{"formula": "SeTeZn2", "sg": "R3m", "xc": "r2SCAN+rVV10", "formation energy [eV per atom]": -0.65}
{"formula": "barium yttrium sulfide BaY2S4", "sg": "Cmcm", "xc": "r2SCAN", "formation energy [eV per atom]": -2.46}
{"formula": "gallium silicide Ga8Si", "sg": "P42/n", "xc": "r2SCAN", "formation energy [eV per atom]": 0.13}
{"formula": "magnesium indium silicide MgInSi", "sg": "P21/c", "xc": "r2SCAN", "formation energy [eV per atom]": -0.04}
{"formula": "Zr2SnO5", "sg": "Pnma", "xc": "r2SCAN+rVV10", "formation energy [eV per atom]": -3.15}
{"formula": "zirconium iridium sulfide ZrIrS4", "sg": "P2/m", "xc": "r2SCAN+rVV10", "formation energy [eV per atom]": -0.99}
{"formula": "barium cobalt platinum oxide BaCoPtO4", "sg": "Cm", "xc": "r2SCAN+U", "formation energy [eV per atom]": -1.61}
{"formula": "NiPd7 intermetallic", "sg": "Fm-3m", "xc": "r2SCAN", "formation energy [eV per atom]": 0.02}
{"formula": "Pt3Ga5 intermetallic", "sg": "P63mc", "case": "no spin", "xc": "r2SCAN", "formation energy [eV per atom]": -0.54}
{"formula": "TiAu6 intermetallic", "sg": "C2/m", "xc": "r2SCAN", "formation energy [eV per atom]": -0.21}
{"formula": "vanadium oxide VO2", "sg": "Pbca", "experiment": "V2O4 (alpha, P21/c): formation enthalpy -1427.2 kJ/mol (298 K)", "xc": "r2SCAN+U", "formation energy [eV per atom]": -2.46}
{"formula": "barium manganese niobium oxide BaMnNb4O8", "sg": "P4/m", "xc": "r2SCAN", "formation energy [eV per atom]": -2.59}
{"formula": "AlBe4NO4", "sg": "Imm2", "xc": "r2SCAN", "formation energy [eV per atom]": -2.60}
{"formula": "ZrCu3", "sg": "C2/m", "case": "no spin", "xc": "r2SCAN", "formation energy [eV per atom]": -0.15}
{"formula": "CF5N", "sg": "P1", "xc": "r2SCAN+D4", "formation energy [eV per atom]": -1.18}
{"formula": "MgSeO3", "sg": "P21/m", "experiment": "MgSeO3 (phase not stated): formation enthalpy -899.75 kJ/mol (298 K)", "xc": "r2SCAN+rVV10", "formation energy [eV per atom]": -1.78}
{"formula": "Au3HSe2O8", "sg": "C2/m", "xc": "r2SCAN", "formation energy [eV per atom]": -0.45}
{"formula": "AuAl5Si4", "sg": "Cmcm", "xc": "r2SCAN", "formation energy [eV per atom]": -0.02}
{"formula": "Sc2GaO4", "sg": "Pc", "xc": "r2SCAN", "formation energy [eV per atom]": -3.20}
{"formula": "Fe3Pd intermetallic", "sg": "Pm-3n", "xc": "r2SCAN", "formation energy [eV per atom]": -0.01}
{"formula": "silver zinc indium selenide AgZn2InSe4", "sg": "P3m1", "xc": "r2SCAN+rVV10", "formation energy [eV per atom]": -0.61}
{"formula": "Ca3Pb2Po6Sn2SrTe2", "sg": "Fmmm", "xc": "r2SCAN", "formation energy [eV per atom]": -1.00}
{"formula": "F2NbTe", "sg": "C2/m", "xc": "r2SCAN+rVV10", "formation energy [eV per atom]": -2.08}
{"formula": "W3Pb intermetallic", "sg": "C2/m", "xc": "r2SCAN", "formation energy [eV per atom]": 0.07}